Computed values

## AlSc$_{4}$YN$_{6}$ (space group P4mm, no. 99)
PBE results
remark: doubtful: the average over energy may be far from the value at the Fermi level itself, and can even change the other way
DOS near E$_{F}$ (about ±0.4 eV): 0.034 states/eV per atom

## rhombohedral Sb, +1.2% strain applied along the [0001] axis
SCAN results
strain energy per atom: 0.564 meV atom⁻¹
σ$_{uniaxial}$ (tensile > 0): 0.578 GPa

## Ta6C5 (space group C2/m)
PET-OMat-S (machine-learned potential) results
remark: without LO-TO splitting
maximum zone-center phonon frequency (no LO-TO splitting): 700 cm⁻¹

## PtPdF8 (space group C2)
PET-MAD-S 1.6 (machine-learned potential) results
volume per atom: 12.7 Å³ per atom

## NiPdGe (space group P6$_{3}$/mmc, no. 194)
PBEsol results
density: 9.926 g/cm^3
mean nearest-neighbour (NN) spacing: 2.485 Å
lattice parameter a: 4.187 Å
c: 5.239 Å
⟨d⟩ from the Pd site to its 11 NNs: 2.635 Å
expt.: NiPdGe (PbFCl type, P4/nmm): density 9.74 g/cm³ (X-ray density, X-ray diffraction)

## monoclinic HfO$_{2}$, (001) in-plane biaxial strain of +1%
PBEsol results
electron effective mass: 1.47 mₑ

## Sn2GeSi (space group R3m), at 1 GPa
GFN1-xTB (tight binding) results
volume per atom: 27.5 Å³ per atom

## CdZnSe2 (space group P-4m2)
Stillinger-Weber (force field) results
volume per atom: 25.1 Å³ per atom

## Zn$_{3}$LaSi$_{2}$ (space group P6/mmm, no. 191)
PET-OMAD-S (machine-learned potential) results
E$_{f}$: -0.21 eV/atom

## CoFePtNi (space group Pmmm)
SevenNet-l3i5 (machine-learned potential) results
compression modulus: 203 GPa

## InLiSe$_{2}$ (space group I4/mcm, no. 140)
LDA results
direction-averaged hole mass m$_{h}$ (harmonic mean): 0.530 mₑ

## MoVC$_{2}$ (space group P4/mmm, no. 123)
r²SCAN results
E$_{f}$: -0.24 eV/atom

## GeF2 (space group P212121)
rev-vdW-DF2 results
E$_{f}$: -2.18 eV/atom
expt.: formation enthalpy -157.35 kcal/mol (298 K)

## Hf$_{2}$ScNaO$_{6}$ (space group I-42m, no. 121)
PW91 results
remark: doubtful
electron effective mass: 4.34 mₑ

## AlPd6Au (space group P4/mmm)
EAM (force field) results
volume per atom: 15.2 Å³ per atom

## hexagonal GeSb2Te4 (space group R-3m)
PBE results
remark: doubtful: it includes the strain energy of another functional's geometry
E$_{f}$: -0.01 eV/atom
expt.: formation enthalpy -79.14 kJ/mol (layered tetradymite-like, 298 K, silver-saturated, extrapolated from 455-505 K, EMF of galvanic cells)